Calculations on a (107) slab of Ge₅Te₄Se (space group I4/mmm) (Ge-terminated, with Ge, Te, Ge, Se and Te beneath and, on the other side, Ge-terminated, with Ge, Te, Te and Te beneath) with r²SCAN+rVV10 yield a mean surface energy of 0.45 J/m² and a mean tensile surface stress averaged over directions of 0.2 N/m.

With r2SCAN, we obtain for a (011) slab of AgAlSeS (space group I2₁2₁2₁) (S-terminated, with Al beneath and, on the other side, Ag-terminated, with Se beneath) a mean surface energy of 0.44 J/m² and a mean tensile surface stress averaged over directions of 0.0 N/m.